r²SCAN predicts that cubic GaPdScZn (F-43m) has a shortest Pd–Zn bond length of 2.73 Å, a shortest Sc–Ga bond length of 2.73 Å and a shortest Sc–Zn bond length of 2.73 Å. r2SCAN+rVV10 gives C5H10N2O5 (C2/c) an E<sub>hull</sub> of 90 meV atom⁻¹, a cohesive energy of 4.58 eV/atom and a volumetric mass density of 1.60 g/cc. r²SCAN gives triclinic Ba<sub>2</sub>HO<sub>6</sub>Pu (P1) a magnetic moment per atom of 0.10 μB per atom. r2SCAN+U predicts that orthorhombic Ba<sub>4</sub>MnO<sub>8</sub>Ru (Cmmm) has a barium 5p occupation number per atom of 5.9, an occupied Ba 5p band center relative to the valence band maximum of -11.66 eV, a manganese 3d occupation number per atom of 4.9, an occupied Mn 3d band center relative to the valence band maximum of -3.78 eV, a ruthenium 4d occupation number per atom of 5.6 and an occupied Ru 4d band center relative to the valence band maximum of -4.55 eV. r2SCAN+rVV10 gives monoclinic C<sub>15</sub>H<sub>14</sub>INO (P2<sub>1</sub>) a mean atomic volume of 9.8 Å3/atom. r2SCAN+rVV10 gives orthorhombic CoFrSe<sub>3</sub>Yb (Cmcm) a mean atomic volume of 29.4 Å3/atom. r²SCAN gives Ca4Mg3Cu2 (C2/m) a single-crystal elastic constant C46 of -2.3 GPa. r2SCAN+U predicts that orthorhombic NiO<sub>4</sub>Rh (Cmmm) has a volume scaling exponent of the magnetic moment of 1.80 and an inverse volume compressibility of 170 GPa. r2SCAN+rVV10 gives monoclinic PdSe<sub>4</sub>Te (C2/m) a V<sub>zz</sub>(Te) of -102 ×10²¹ V/m² and an asymmetry parameter η of the Te EFG tensor of 0.10. r²SCAN predicts that ZnVTeO6 (C2/c) has a site-averaged V spin moment (incl. induced contributions) of 1 μB. r²SCAN gives monoclinic NS<sub>5</sub>Y<sub>5</sub> (C2/m) a ΔE<sub>f</sub> of -2.24 eV/atom. HSE06 gives monoclinic C<sub>6</sub>H<sub>3</sub>Ag<sub>2</sub>ClO<sub>4</sub>S (P2<sub>1</sub>/c) a calculated band-gap energy of 3.11 eV. r²SCAN predicts that trigonal Ba<sub>3</sub>MgO<sub>9</sub>Te<sub>2</sub> (P-3m1) has an interband ε<sub>2</sub> at 3 eV of 0.68 and an interband ε<sub>2</sub> at 5 eV of 1.3. r²SCAN predicts that monoclinic BiNa<sub>2</sub>PuS<sub>4</sub> (P2/m) has a shortest Pu–S bond length of 2.81 Å, a shortest Bi–S bond length of 2.83 Å and a shortest Na–S bond length of 2.93 Å. r²SCAN predicts that monoclinic BaCaPd (P2<sub>1</sub>/m) has a maximum ρλ over the transport axes of 76.0 ×10⁻¹⁶ Ω m². r²SCAN gives monoclinic AgIn<sub>3</sub>Mg<sub>6</sub> (P2<sub>1</sub>/m) a silver 4d occupation number per atom of 9.9, a band center ε_4d − E<sub>F</sub> of occupied Ag states of -5.32 eV, an indium 5s occupation number per atom of 1.5, a band center ε_5s − E<sub>F</sub> of occupied In states of -5.45 eV, an indium 5p occupation number per atom of 2.9 and a band center ε_5p − E<sub>F</sub> of occupied In states of -2.95 eV. r2SCAN+rVV10 predicts that orthorhombic AsCuPSr<sub>2</sub> (Pmmn) has a copper 3d occupation number per atom of 9.7, a band center ε_3d − E<sub>F</sub> of occupied Cu states of -2.98 eV, an arsenic 4s occupation number per atom of 1.8, a band center ε_4s − E<sub>F</sub> of occupied As states of -9.95 eV, an arsenic 4p occupation number per atom of 4.6 and a band center ε_4p − E<sub>F</sub> of occupied As states of -1.64 eV. r²SCAN predicts that CoNi2Pt (Pmm2) has an interband ε<sub>2</sub> at 3 eV of 13 and an interband ε<sub>2</sub> at 5 eV of 5.4. In the lab, Cu2O(SeO3) (P213) shows a saturation moment per atom of 0.151 μB (single crystal, 5 K, magnetometry). r2SCAN+U predicts that cubic Cu<sub>2</sub>O(SeO<sub>3</sub>) (copper oxyselenite) (P2<sub>1</sub>3) has a saturation magnetization of 0.13 T. r2SCAN+U+rVV10 gives trigonal CeI6V (P-31m) an occupied I 5p band center relative to the valence band maximum of -1.81 eV. HSE06 gives cubic K<sub>2</sub>O<sub>6</sub>TaU (Fm-3m) a max abs(m) in U atomic spheres of 0.89 μB. r²SCAN gives SrAg5Al7 (Imm2) a DOS at E<sub>F</sub> of 0.24 per eV per atom. r²SCAN gives HfZnAl4 (Cmmm) a CIELAB lightness of 86, a CIELAB red-green coordinate a* of -1, a CIE b* of -1 and a colour coordinate C* (CIELAB) of 2. r²SCAN predicts that orthorhombic Mo<sub>3</sub>NaO<sub>10</sub>Rb (Pnma) has an E<sub>hull</sub> of 4 meV atom⁻¹, a cohesive energy of 5.33 eV/atom and a volumetric mass density of 4.12 g/cc. r2SCAN+rVV10 predicts that La4SiSbSe2 (P2/m) has a mean Bader charge on lanthanum atoms of 1.59 e, a mean Bader charge on silicon atoms of -1.89 e, a mean Bader charge on antimony atoms of -1.64 e and a mean Bader charge on selenium atoms of -1.41 e. HSE06 gives orthorhombic InScSe<sub>3</sub> (Cmc2<sub>1</sub>) a calculated band-gap energy of 1.39 eV. r²SCAN gives Mg2Pd2Pt4P (I4/mmm) a C<sub>abs</sub>/V of a small sphere in water (400–700 nm) of 20 μm²/μm³ and a C<sub>abs</sub>/V of a small sphere in water (700–1350 nm) of 4.6 μm²/μm³. r²SCAN gives Sr3Zn2Ga3 (Cmcm) an avg. Bader vol. (Sr) of 21.0 Å³, an avg. Bader vol. (Zn) of 23.9 Å³ and an avg. Bader vol. (Ga) of 30.8 Å³. r²SCAN gives cubic FeRhVZn (F-43m) a single-crystal elastic constant C11 of 228 GPa, a single-crystal elastic constant C12 of 151 GPa and a single-crystal elastic constant C44 of 103 GPa. r²SCAN predicts that SrMgCuGa2 (Imm2) has a copper 3d occupation number per atom of 9.8, a band center ε_3d − E<sub>F</sub> of occupied Cu states of -3.07 eV, a gallium 4s occupation number per atom of 1.4, a band center ε_4s − E<sub>F</sub> of occupied Ga states of -6.07 eV, a gallium 4p occupation number per atom of 2.8 and a band center ε_4p − E<sub>F</sub> of occupied Ga states of -2.22 eV. r²SCAN gives tetragonal Ca<sub>4</sub>GeIn<sub>3</sub> (P4/mmm) a ΔE<sub>f</sub> of -0.57 eV/atom. r²SCAN predicts that monoclinic C<sub>4</sub>Ca<sub>3</sub>Ni (C2/m) has a nickel 3d occupation number per atom of 8.9, a band center ε_3d − E<sub>F</sub> of occupied Ni states of -2.50 eV, a carbon 2p occupation number per atom of 3.5 and a band center ε_2p − E<sub>F</sub> of occupied C states of -5.01 eV.